Calculated properties

crystal	case	functional	remark	result
amorphous InGaZnO4 cooled from the melt at 270 K/ps	O atom (bonded to 1 In, 1 Ga and 1 Zn; 3.11 Å from the defect) at an O vacancy (charge +2; the missing O was bonded to 2 In and 1 Ga; nearest metals Ga at 2.1 Å, In at 2.4 Å, In at 2.8 Å, Ga at 3.5 Å and In at 3.8 Å)	DFT (r2SCAN)	such values missed their lab check; a learned potential made the glass; includes a lasting rearrangement of the glass	oxygen-17 quadrupolar coupling C_Q 4.37 MHz; quadrupolar asymmetry parameter η_Q 0.26
amorphous indium gallium zinc oxide with an atomic ratio of In:Ga:Zn = 2:2:1	O atom (bonded to 3 In and 1 Zn at 2.06 to 2.29 Å), sample 3, generated by quenching, no defect introduced	HSE06 on r²SCAN geometries	such values missed their lab check; a learned potential made the glass	oxygen-17 quadrupolar coupling C_Q 2.05 MHz
amorphous indium gallium zinc oxide with an atomic ratio of In:Ga:Zn = 2:1:1	O atom (bonded to 1 In and 2 Ga; to 2 In and 2 Ga without the defect; 2.95 Å from the defect) at interstitial H (charge -1; as a hydroxyl; nearest metals In at 2.5 Å, Zn at 2.6 Å, Ga at 2.6 Å, In at 2.6 Å and In at 3.0 Å)	HSE06 on r²SCAN geometries	such values missed their lab check; a learned potential made the glass; it may ionize in a larger cell; metals trap two of the electrons, and in HSE06 such forms are almost never as stable as charge +1; includes a lasting rearrangement of the glass	oxygen-17 quadrupolar coupling C_Q 3.17 MHz
amorphous indium gallium zinc oxide with an atomic ratio of In:Ga:Zn = 1:3:2	O atom (bonded to 1 In, 2 Ga and 1 Zn; 3.67 Å from the defect) at an O vacancy (charge +2; the missing O was bonded to 2 In, 1 Ga and 1 Zn; nearest metals In at 2.1 Å, Ga at 2.2 Å, Zn at 2.5 Å, Zn at 3.6 Å and In at 3.6 Å)	LAK on r²SCAN geometries	such values missed their lab check; a learned potential made the glass	oxygen-17 quadrupolar coupling C_Q 2.41 MHz
amorphous In-Ga-Zn oxide (In:Ga:Zn = 4:2:3)	O atom (bonded to 4 In at 2.16 to 2.39 Å), defect-free, quenched sample 6	r²SCAN with semicore states	such values missed their lab check; a learned potential made the glass	oxygen-17 quadrupolar coupling C_Q 2.18 MHz
In-Zn-O in the amorphous phase (In:Zn at. ratio 1:1)	O atom (bonded to 1 In and 3 Zn; 2.53 Å from the defect) at an O vacancy holding two H (charge 0; as two H on metals; the missing O was bonded to 4 In; nearest metals In at 2.1 Å, In at 2.2 Å, In at 2.2 Å, In at 2.3 Å and Zn at 3.5 Å)	HSE06 on r²SCAN geometries	such values missed their lab check; a learned potential made the glass; the sign means little, as η is near 1	oxygen-17 quadrupolar coupling C_Q -3.03 MHz